Computed values

Ta2NaKO6 (R3) by DD-r2SCANH with spin-orbit coupling => theoretical band gap 4.37 eV
Ca2Na5N (P-3m1) by r2SCAN+rVV10 => volume 31.2 Å³ per atom
TaBi2YBa4O12 (P2/m) by r²SCAN => volume 15.8 Å³ per atom
SnZrS (P4/nmm) by r2SCAN+rVV10 => density 6.53 g/cm³, energy above competing phases 204 meV/atom, cohesive energy 5.24 eV/atom, states at Fermi level 0.25 per eV per atom
BeZnS2 (R3m) by r²SCAN => theoretical least direct gap 3.87 eV
SiO(O2) (C2/c) by HSE06, on the structure from r2SCAN => electronic permittivity in HSE06 2.06
Sn3GeSe4 (Pm) by r2SCAN+rVV10 => bulk modulus 30 GPa
Nb4Sr2BaO8Te (P21/m), temperature: 300 by r²SCAN => lattice thermal conductivity in its best direction at 300 K by the Boltzmann equation in r2SCAN 12.32 W/(m K), mean lattice thermal conductivity with one isotope of each element at 300 K by the Boltzmann equation in r2SCAN 8.61 W/(m K), share of the heat-carrying phonons' scattering that is by four-phonon collisions at 300 K by the Boltzmann equation in r2SCAN 4.8 %, free path beyond which half of the heat is carried at 300 K by the Boltzmann equation in r2SCAN 19.6 nm, lattice thermal conductivity along a at 300 K by the Boltzmann equation in r2SCAN 12.32 W/(m K), lattice thermal conductivity along b at 300 K by the Boltzmann equation in r2SCAN 11.82 W/(m K)
CaTiO3 (R3c) by r²SCAN => electronic permittivity by r2SCAN 5.22; vs experiment: CaTiO3 (Pnma): electronic permittivity 6 (from n squared)
Ba3SiO (R-3c) by r²SCAN => volume 30.8 Å³ per atom
Sn2Ta2O9 (P2/m) by HSE06 => theoretical band gap 3.69 eV
V3NbO10 (P4) by r2SCAN+U => theoretical least direct gap 1.89 eV
NbTaBaO6 (R3) by r2SCANh => magnetic moment 0.00 μB per atom
w-boron arsenide, temperature: 300 by r²SCAN => lattice thermal conductivity along c at 300 K by the Boltzmann equation in r2SCAN 883.56 W/(m K), rise in the lattice thermal conductivity in r2SCAN at 300 K with one isotope of each element 15.4 %; vs experiment: BAs (zincblende, F-43m): thermal conductivity 1260 W/(m K) (single crystal, 298 K, isotopically pure 10B, highest of many spots, time-domain thermoreflectance)
LiSbO2 (Pbcn) by r2SCAN+rVV10 => magnetic moment 0.00 μB per atom
Zr2NbB6 (P6/mmm) by r²SCAN => formation energy -0.96 eV per atom
iridium trioxide (P6322) by r²SCAN => shear modulus 119 GPa, Young's modulus 298 GPa
magnesium tin nitride (P-4m2), temperature: 300 by r2SCAN+rVV10 => lattice thermal conductivity in its best direction at 300 K by the Boltzmann equation in r2SCAN 95.00 W/(m K), mean lattice thermal conductivity with one isotope of each element at 300 K by the Boltzmann equation in r2SCAN 102.43 W/(m K), share of the heat-carrying phonons' scattering that is by four-phonon collisions at 300 K by the Boltzmann equation in r2SCAN 2.9 %, free path beyond which half of the heat is carried at 300 K by the Boltzmann equation in r2SCAN 182.8 nm, lattice thermal conductivity along a at 300 K by the Boltzmann equation in r2SCAN 95.00 W/(m K), lattice thermal conductivity along b at 300 K by the Boltzmann equation in r2SCAN 95.00 W/(m K)
ZnCdMg30O32 (P4/mmm) by HSE06 => theoretical band gap with spin-orbit coupling 5.73 eV
Tc2Mo2C (R-3m) by r²SCAN => formation energy 0.12 eV per atom
LaNiGa2 (Cmcm) by r²SCAN => phonon-limited resistivity at 300 K along the best direction 21.81 μΩ cm
VTaCu2Ag2Cs2Te8 (P1) by Boltzmann equation in r2SCAN+rVV10 => share of the lattice thermal conductivity that is tunnelling between modes at 300 K by the Boltzmann equation in r2SCAN 19.00 %, ratio of the best direction's lattice thermal conductivity to the worst's at 300 K by the Boltzmann equation in r2SCAN 1.94, lattice thermal conductivity in its worst direction at 300 K by the Boltzmann equation in r2SCAN 0.24 W/(m K), mean width of the phonons, as a share of their frequency, at 300 K by the Boltzmann equation in r2SCAN 3.10 %, mean lattice thermal conductivity in r2SCAN with dispersion forces at 300 K 0.38 W/(m K)
InYCaSrTe4 (P2/m) by r²SCAN => formation energy -1.56 eV per atom
palladium dioxide (Pnma) by rev-vdW-DF2 => volume 11.1 Å³ per atom